HgNa (Pmma, no. 51) (at 4 GPa, starting from the Cmcm structure) was studied in LAK (remark: doubtful: it includes the strain energy of another functional's geometry), where its ΔH relative to Pmma equals -5.930 meV per atom.